## clean MgO(100) slab, F atom (bonded to B, and to Mg of the surface; one of 2 alike) of intact adsorbed BF3, coverage = 0.71/nm2
PBEsol ΔSCF on r2SCAN+rVV10 geometries results
remark: not checked against measurements
core-level F 1s binding-energy shift (relative to F bonded to B in gaseous BF3): -3.79 eV

## Si vacancy near the pseudomorphic Si/Si0.75Ge0.25(001) interface, 7.6 Å into Si0.75Ge0.25 from interface 1, local environment 1 Ge + 3 Si
hybrid DFT (HSE06) results
remark: one site in one model; a broken-symmetry spin state; this method missed its lab check
transition level above valence band of Si (0/-1): 0.72 eV
transition level below conduction band of Si (0/-1): 0.26 eV

## interstitial Zn near the interface of amorphous Al2O3 on amorphous InGaZn4O7, 5.5 Å into the amorphous Al2O3 from interface 1, bonded to 4 O at charge +2
HISS results
remark: one site in one model; shallow levels aren't counted; includes a wider rearrangement of the stack; the defect moves or rebonds away from this site
stable charge across the gap of amorphous InGaZn4O7: 2 e

## decomposition of SiH2I2* to SiHI2* + H* on the Co/Si termination of CoSi(100) in the presence of preadsorbed cobalt (20.5 atoms/nm²), 1.17 nm² surface supercell
rev-vdW-DF2 results
remark: this method missed its lab check on clean surfaces' barriers; an adsorbed state may be short-lived; the saddle is mainly another motion than the bond's breaking; further bonds break past the saddle
reverse activation barrier from the separately adsorbed products: 1.76 eV

## O vacancy near the a-HfO2/monolayer-MoS2 interface, at a depth of 2.2 Å in amorphous HfO2 from interface 2, 3-fold coordinated by Hf
TASK results
remark: one site in one model; shallow levels aren't counted; a lower structure may be missing
stable charge across the gap of monolayer MoS2: 2 e

## Ir thermal ALD (Ir(EtCp)(COD)/purge/N2H4/purge) on Ir(100), doses: 10 Pa for 2 s then 100 Pa for 10 s, with 5 s purges, cod: 1,5-cyclooctadiene
a mean-field microkinetic model on r2SCAN+rVV10//rev-vdW-DF2 (worse than guessing on published processes) results
remark: this model missed its lab check; the model has no sink for the precursor's carbon, so any that stays limits growth
lowest temperature of the ALD window (scanned from 50 to 400 °C): 375 °C

## thermal ALD of Ni on Ni(111) from Ni(CH2CHCH2)2, then NH3, doses: 10 Pa for 2 s then 100 Pa for 10 s, with 5 s purges
a mean-field microkinetic model on RPBE//rev-vdW-DF2 (worse than guessing on published processes) results
remark: this model missed its lab check; the model has no sink for the precursor's carbon, so any that stays limits growth; saturation is unsure, as dense layers rebuild the surface; no growth of Ni, with solid C favoured; that may be false, as this functional puts deposition too far uphill
net Ni growth per cycle (200 °C): 0.00 atoms/nm²
net Ni growth per cycle (300 °C): 0.0069 atoms/nm²
net Ni growth per cycle (400 °C): 0.020 atoms/nm²

## WSe2, recoiling W atom, 2H polytype, bonded to 6 Se, 150-atom cell at 0 K, at r2SCAN+rVV10's lattice, kicked about 3° off the line of one of its bonds, away from that neighbour, 42° from pointing at a bonded neighbour, 47° from the c axis, on a line that passes 1.4 Å from the Se atom 3.9 Å ahead, one trajectory after a recoil of 24.8 eV
RPBE on r2SCAN geometries results
remark: not checked against measurements; run without spin, though a magnetic state lies lower
energy stored in the relaxed damage: 9.64 eV

## hydroxylated m-HfO2(-111) with terminal and bridging OH coverages of 2.3 and 2.3 nm⁻², Cl atom (bonded to P, and to Hf of the surface; one of 2 alike) of intact adsorbed PCl3, coverage = 0.76/nm2
PBEsol ΔSCF on r2SCAN+rVV10 geometries results
remark: not checked against measurements; at best metastable, as a reacted form is lower
core-level Cl 2p3/2 binding-energy shift (relative to Cl bonded to P in gaseous PCl3): -0.95 eV

## α-cristobalite SiO2(101) with 4.9 single silanols per nm², reaction O-H* + AlBr3 → O-AlBr2* + HBr (first ligand exchange), 1.63 nm² cell
HSE06-D3(BJ)//r2SCAN+rVV10 results
remark: r2SCAN+rVV10 missed its lab check on barriers; a lower path may exist
activation barrier (from the adsorbed state): 0.64 eV
transition-state energy (relative to the separated reactants): -1.15 eV
reverse barrier (from the adsorbed products): 0.52 eV

## baddeleyite (ZrO2), vacant O site next to a Ge dopant on a Zr site, charge -1, spin 1/2, on the O site with 3 Zr at a mean 2.09 Å, about C1 symmetry, nucleus: O with 3 Zr at 2.06 to 2.16 Å, 2.76 Å from the atom with the most spin
DD-PBE0 on HSE06 geometries results
isotropic ¹⁷O hyperfine coupling a: -11.4 MHz
axial ¹⁷O hyperfine coupling b (A∥ = a + 2b): -1.37 MHz
quadrupole coupling eQVzz/h of ¹⁷O: -0.94 MHz
net spin on the atom (in its Voronoi cell): 0.017 electrons

## amorphous In-Ga-Zn-O (In:Ga:Zn = 1:1:2), Zn atom (bonded to 4 O; 2.49 Å from the defect) at an O vacancy holding two H (charge 0; as two H on metals; the missing O was bonded to 1 In, 1 Ga and 2 Zn; nearest metals In at 2.1 Å, Zn at 2.1 Å, Zn at 2.1 Å, Ga at 2.5 Å and Zn at 3.4 Å)
LAK on r2SCAN geometries results
remark: such values missed their lab check; a learned potential made the glass
quadrupole coupling C_Q of ⁶⁷Zn: -16.8 MHz

## gaseous Co(PMe3), name: (trimethylphosphine)cobalt
ωB97M-V//ωB97X-D3(BJ) results
remark: not checked against measurements; a ground state's spin is unsure; spin-contaminated
adiabatic electron affinity (the anion is in loosely held pieces): 0.24 eV

## amorphous ternary oxide containing indium and gallium in a mole ratio of 2 to 1, O atom (bonded to 2 In and 1 Ga; 3.49 Å from the defect) at an O vacancy holding one H (charge -1; as H on metal; the missing O was bonded to 4 In; nearest metals In at 2.0 Å, In at 2.2 Å, In at 2.4 Å, In at 2.6 Å and Ga at 3.4 Å)
DFT (r2SCAN) results
remark: such values missed their lab check; a learned potential made the glass; it may ionize in a larger cell; metals trap two of the electrons, and in HSE06 such forms are almost never as stable as charge +1; includes a lasting rearrangement of the glass
quadrupole coupling C_Q of ¹⁷O: 3.42 MHz
field-gradient asymmetry η: 0.69

## cubic BAs in F-43m, Si dopant on a B site next to a C dopant on an As site, charge 0, C3v symmetry, local vibrational mode: the 9th highest of 9, shared by the defect's C and Si, in a phonon gap
DFT (r2SCAN) results
remark: its lab check passed, but had no case like this
isotope shift of the harmonic wavenumber (¹³C in place of ¹²C at the defect's C): -2.2 cm-1
isotope shift of the harmonic wavenumber (³⁰Si in place of ²⁸Si at the defect's Si): -6.3 cm-1

## free-standing 1T-HfS2 monolayer with Ge at the S site
r2SCAN+rVV10 + spin-orbit coupling results
remark: such values missed their lab check
transition level above valence band (+2/0): 1.04 eV
transition level below conduction band (+2/0): 0.52 eV
transition level relative to the vacuum level (+2/0): -5.60 eV

## clean SnO2(110) (rutile), band of the Sn-Cl stretch of Cl bonded to Sn (one mode per cell) at the reacting site after the step HfCl4 → HfCl3* + Cl*, 1.3 nm² supercell
DFT-PBEsol results
remark: such values missed their lab check in r2SCAN+rVV10; the product may have lower forms; less sure, as it couples to atoms that were held
harmonic wavenumber: 342 cm-1

## [Zr(C6H8N3O2)(OH)3] in water, distorted octahedral, singlet, ligand bound by 1 amine N, 1 carboxyl O and 1 ring N, protonated at ring N; ligand, in any protonation state: L-histidinate
ωB97M-V/SMD//B3LYP-D4 with no outer waters results
HOMO energy: -8.963 eV
LUMO energy (may be a diffuse state): 0.755 eV
continuum solvation energy: -175.6 kJ/mol
dipole moment: 14.42 D

## gas-phase dissociative ionization e⁻ + NbCl4(OtBu) → NbCl3(OtBu) + Cl⁺ + 2 e⁻
B2GP-PLYP-D3(BJ)//ωB97X-D3(BJ) results
remark: not checked against measurements
thermochemical threshold energy at 0 K: 16.22 eV

## Zn diffusion along the (20-21)[1-210] symmetric tilt grain boundary in hcp Ru
RPBE results
remark: the same calculation in r2SCAN missed its lab check
energy of the substitutional Zn above the most stable state of Zn there: 0.00 eV
energy of the pair of substitutional Zn and a vacancy on Ru sites above the most stable state of Zn there: 1.61 eV

## bare WC(0001), ending in W, ordered monolayer of the thiol C6H6S (R-SH → RS* + ½ H2, R = phenyl), 3.42 molecules per nm², 1 per cell
optB88-vdW on rev-vdW-DF2 geometries results
remark: not checked against measurements; a ring has leant over, and binds through its carbons
reaction energy per molecule (from the uncoated surface and the gas, negative if favourable): -2.77 eV

## 3C-SiC in F-43m, Mg dopant on a Si site, overall spin moment 3 μB when the defect charge is +1, 2 μB when it is 0
hybrid DFT (HSE06) results
mass-weighted displacement ΔQ between the charge states (+1/0): 0.77 amu^½ Å
largest displacement of an atom between the charge states (+1/0): 0.06 Å

## amorphous In-Ga-Zn-O (In:Ga:Zn = 5:1:6), Zn atom (bonded to 4 O; 2.20 Å from the defect) at an O vacancy (charge +2; the missing O was bonded to 2 In and 2 Zn; nearest metals Zn at 2.2 Å, In at 2.2 Å, Zn at 2.6 Å, In at 2.6 Å and Ga at 3.3 Å)
LAK on r2SCAN geometries results
remark: such values missed their lab check; a learned potential made the glass
quadrupole coupling C_Q of ⁶⁷Zn: -25.9 MHz

## interstitial H near the interface of Hf0.5Zr0.5O2/SiO2 on Si(001), 1.3 Å into the amorphous SiO2 from interface 1, the upper (001) face of Si against SiO2, bonded to 1 Si at charge +1, bonded to 1 Si at charge -1
TASK results
remark: one site in one model; shallow levels aren't counted; its rebonding leaves an atom further out short of a bond; its depth differs with its charge
stable charge with the Fermi level at the VBM of Si: 1 e
stable charge with the Fermi level at the CBM of Si: -1 e

## H interstitial in amorphous Ga-Sn-Zn-O (Ga:Sn:Zn = 1:2:4), H attached to Zn (1.71 Å) and a second Zn (1.90 Å), 2.42 Å from the closest O, charge state q = -1
DFT (r2SCAN) results
remark: a learned potential made the glass; this method's wavenumbers just missed their lab check
highest harmonic wavenumber of H: 1251 cm-1
Bader charge of H: -0.48 e

## ferroelectric LiTaO3 in R3c, Ca on Li's site, with the pure elements as reservoirs
hybrid DFT (HSE06) results
remark: a lower state may be missing; not checked against measurements
formation energy with Fermi level in mid gap: -2.13 eV
most stable charge with Fermi level in mid gap: 1 e
formation energy with Fermi level at valence band top (charge +1): -4.84 eV

## dimerized Si(100)-(2×1) with one terminal Si-H bond per dimer atom, etch step (*Si)2(*SiH)Si• + CH3F(g) → (*Si)2(*SiH)SiF + CH3(g) (the dangling bond taking F from CH3F), 1.18 nm² supercell
HSE06-D3(BJ)//r2SCAN+rVV10 with a ωB97M-V cluster correction results
remark: not checked against measurements
adsorption energy before reaction (negative if bound): -0.20 eV
reaction energy (from the separated reactants to the separated products): -0.95 eV
reaction energy (from the separated reactants to the adsorbed products, before desorption): -1.09 eV
desorption energy of the gaseous product: 0.14 eV

## monoclinic Ga2O3, F dopant on an O site next to a Be dopant on a Ga site, most favourable atomic arrangement for each defect charge
hybrid DFT (HSE06) results
remark: not checked against measurements
lowest principal value of the elastic dipole (positive if it expands the crystal) (charge 0): -10.4 eV
middle principal value of the elastic dipole (positive if it expands the crystal) (charge 0): -7.8 eV
highest principal value of the elastic dipole (positive if it expands the crystal) (charge 0): -0.8 eV

## bare tetragonal SrTiO3(001), SrO-ended, after 7.4 O per nm² were each replaced by 2 F, reaction O(surface) + F2(g) → 2 F(surface) + 1/2 O2(g), surface unit cell of 1.21 nm²
HSE06//r2SCAN+rVV10 results
remark: not checked against measurements; a rebuilt layer, which a real surface needn't reach
mean reaction energy (from zero up to this coverage): -5.57 eV

## Si0.5Ge0.5(100)-2×1 with one F saturating the dangling bond of each dimer atom, etch step (*GeF)(*Si)2SiF + HF(g) → (*Si)2SiF2 + *GeHF (HF breaking the Si-Ge dimer bond), reacting Si initially bonded to F (1.60 Å), Si (2.35 Å), Si (2.36 Å) and Ge (2.47 Å), breaking the 2.47 Å bond, cell area 1.22 nm²
r2SCAN+rVV10 results
remark: this method missed its lab check on barriers; one random arrangement of the alloy
activation barrier (from the adsorbed state): 1.40 eV

## cubic Y2O3, interstitial O next to an Al dopant on an Y site, net charge -2, at the Y lattice position having 6 O atoms 2.25 to 2.33 Å away
DFT (r2SCAN) results
remark: such values missed their lab check
initial-state O 1s binding-energy shift from the perfect crystal (one atom 3.9 Å from the defect's centre): -1.01 eV
initial-state O 1s binding-energy shift from the perfect crystal (one atom 4.3 Å from the defect's centre): -1.13 eV

## β-Si3N4(10-10) after adsorption of 9.1 hydrogen atoms per nm² on the clean surface, surface unit cell of 1.32 nm²
r2SCAN+rVV10 results
remark: a rebuilt layer, which a real surface needn't reach
mean Bader charge before the modification (surface N bonded to 1 H of the added atoms): -2.28 e
mean Bader charge after the modification (surface N bonded to 1 H of the added atoms): -2.00 e
mean length of the intact back bonds to Si before the modification (surface N bonded to 1 H of the added atoms): 1.614 Å
mean length of the intact back bonds to Si after the modification (surface N bonded to 1 H of the added atoms): 1.713 Å